We ran DD-PBE0 on HSE06 geometries on F on O's site next to Mg on Hf's site in HfO2 [Pca21] (charge 0, spin 1/2, on the O site with 3 Hf at a mean 2.10 Å, about C1 symmetry, nucleus: O with 3 Hf at 2.05 to 2.14 Å, 2.76 Å from the atom with the most spin) (remark: this charge is never the stable one; the electron may be partly the host's own) and found that its isotropic ¹⁷O hyperfine coupling a is -5.29 MHz, its axial ¹⁷O hyperfine coupling b (A∥ = a + 2b) is -4.40 MHz, its quadrupole coupling eQVzz/h of ¹⁷O is 2.30 MHz and its net spin on the atom (in its Voronoi cell) is 0.023 electrons.
When a Ti atom (in Cl3Ti; bonded to 3 Cl, and to 3 Ag of the surface) of the adsorbed product of the step TiCl4 → TiCl3* + Cl* on bare Ag(111) slab (coverage = 0.87/nm2) is calculated with r²SCAN on r²SCAN+rVV10 geometries (remark: the product may have lower forms), the Bader charge of Ti (ground state) is 1.74 e, the Bader charge of Ti (with the core hole, counting its charge) is 1.38 e and the adsorbate's gain of Bader electrons with the core hole (which overstates the charge transfer) is 1.23.
We ran DFT-r2SCAN on the beryllium-sulfur pair (Be_Ga–S_As) in CuAu-I ordered InGaAs2 (In and Ga in alternate (001) planes (the real alloy is mostly random), charge 0, Cs symmetry, local vibrational mode: the 2nd highest of 3) and found that its share of the mode's kinetic energy (on the defect's Be) is 0.93, its share of the mode's kinetic energy (on an As 2.33 Å from the defect's Be) is 0.03 and its angle of the motion from the c axis (for the defect's Be) is 32 degrees.
We ran DFT-r2SCAN on O migration by the interstitial mechanism in V2AlC [P63/mmc] (remark: not checked against measurements) and found that its migration barrier for diffusion within the (001) plane (without zero-point energy) is 2.15 eV and its migration barrier for diffusion within the (001) plane (with zero-point energy) is 2.12 eV.
We ran r²SCAN (VASP) on interstitial Li at the triple Shockley stacking fault (5,3) on (0001) in SiC [P63mc] (4H polytype, Zhdanov numbers counted towards the Si face, charge +1) (remark: not checked against measurements; uncertain by about 0.01 eV from the potential step across the fault) and found that its segregation energy (on the lowest site near the fault's middle, negative if bound, from the side of the polar fault on which the guest's energy is lower) is 0.066 eV.
When yttrium substituting for lead in galena (PbS) [#225] (under the most favourable growth conditions for the dopant, Δμ_Y = -4.07 eV and Δμ_Pb = 0 eV relative to the elemental phases) is calculated with r²SCAN+rVV10 with HSE06 band edges (remark: not checked against measurements), the formation energy with Fermi level at valence band top (charge +1) is -0.63 eV and the formation energy with Fermi level in mid gap is -0.23 eV.
We ran rev-vdW-DF2 on the reaction Ti(N(CH3)2)2(NH3)(Cp)* → Ti(N(CH3)2)(NH3)(Cp)* + N(CH3)2* on N/Ti-terminated TiN(100) (remark: this method puts whole depositions too far uphill) and found that its reaction energy (each species adsorbed separately) is -0.23 eV.
We ran DFT-r2SCAN on 3C-SiC:V (F-43m, [V] = 1.5×10²¹ cm⁻³, 3.12% of C sites) (neutral dopants in a periodic supercell, lattice constants fixed at the undoped r2SCAN values, 3m site symmetry, without SOC) (remark: not checked against measurements; its carriers are neither clearly free nor bound; the valence band edge is ill-defined) and found that its calculated mean energy of the second-lowest majority-spin V d level in the gap (above the valence band edge) is 1.36 eV, its calculated bottom of the second-lowest majority-spin V d level in the gap (above the valence band edge) is 1.00 eV, its calculated top of the second-lowest majority-spin V d level in the gap (above the valence band edge) is 1.54 eV, its filling of the second-lowest majority-spin V d level in the gap is 100 % and its share on V of the second-lowest majority-spin V d level in the gap is 62 %.
When the Al recoil in hexagonal AlN [#186] (WZ, PKA coordinated by 4 N, 192 atoms, 0 K, [-0.73 1 -0.27 -0.28] recoil, 43° to a PKA→bonded neighbor vector, impact parameter b = 1.0 Å for N 3.5 Å downrange) is calculated with r²SCAN molecular dynamics (remark: not checked against measurements; from the kinematics of one head-on collision with a free atom), the minimum H ion energy to give the threshold recoil (for any lasting damage) is 611 eV, the minimum He ion energy to give the threshold recoil (for any lasting damage) is 188 eV, the minimum B ion energy to give the threshold recoil (for any lasting damage) is 104 eV, the minimum F ion energy to give the threshold recoil (for any lasting damage) is 87.4 eV, the minimum Ar ion energy to give the threshold recoil (for any lasting damage) is 88.1 eV and the minimum As ion energy to give the threshold recoil (for any lasting damage) is 109 eV.
We ran r²SCAN+rVV10 on a single Bi adatom on monolayer 1T-PtSe2 and found that its distance to the nearest Se atom (at its lowest site) is 3.08 Å, its height above the clean surface's outermost atom (at its lowest site) is 2.29 Å, its Bader charge (at its lowest site) is 0.35 e and its magnitude of its Hirshfeld spin moment (at its lowest site) is 1.78 μB.
When an O atom (bonded to 1 In, 1 Ga and 1 Zn; 2.89 Å from the defect) at an O vacancy (charge 0; the missing O was bonded to 2 In and 1 Ga; nearest metals In at 1.5 Å, Ga at 1.7 Å, Zn at 2.5 Å, In at 2.7 Å and Ga at 3.0 Å) in low-density non-crystalline InGaZnO4 (mass density 4.75 g/cm³) is calculated with LAK on r²SCAN geometries (remark: such values missed their lab check; a learned potential made the glass; includes a lasting rearrangement of the glass), the quadrupole coupling C_Q of ¹⁷O is -2.92 MHz.
We ran optB88-vdW//rev-vdW-DF2 on the elementary step MoO2Cl2* → MoO2Cl* + Cl* on tetragonal MoSi2(112) (Si termination) with N(CH3)2 pre-adsorbed at 4.0 per nm² (simulation cell of 1.24 nm² in the surface plane) (remark: the same calculation in rev-vdW-DF2 missed its lab check on clean surfaces' barriers; the saddle has no imaginary mode on a rigid slab; the surface itself rearranges; any barrier to entering the layer is left out) and found that its energy of the transition state relative to the gas-phase reactant is -2.67 eV.
When the SiCl2F2 adsorbate on a Ni/Si-terminated NiSi(010) slab (bulk axes b < a < c) is calculated with optB88-vdW//rev-vdW-DF2 (remark: the same calculation in rev-vdW-DF2 missed its lab check), the adsorption energy (negative if bound) is -0.41 eV and the formation energy (against HF(g), SiH4(g), HCl(g) and H2(g)) is -4.70 eV.
When 9.8 H atoms nm⁻² on initially bare Si0.5Ge0.5(100) with p(2×2) buckled dimers (lateral cell area of 1.23 nm²) is calculated with HSE06//r²SCAN+rVV10 (remark: a rebuilt layer, which a real surface needn't reach; one random arrangement of the alloy; r2SCAN+rVV10 missed its lab check on level shifts), the shift of the vacuum level from the unmodified surface (against the potential deep in the slab) is -0.25 eV.
When an extra Sn atom in amorphous Si4O5N2 (charge +1, Fermi level at mid-gap, mean over cells' lowest sites) is calculated with DD-PBE0 on r²SCAN geometries (remark: not checked against measurements; a learned potential made the glass; charge or spin leaves the guest in some cells), the solution energy (against a free Sn atom) is -1.55 eV.
When an ordered monolayer of the phosphonic acid C6H6F9O3P (R-PO(OH)2 → RPO3H* + ½ H2, R = 1H,1H,2H,2H-perfluorohexyl) on adsorbate-free Pt(111) surface (surface density 3.75 molecules per nm², 1 in each cell) is calculated with rev-vdW-DF2 (remark: this kind of calculation missed its lab check; such tilts were far too large), the tilt of the tails from the surface normal is 34 degrees.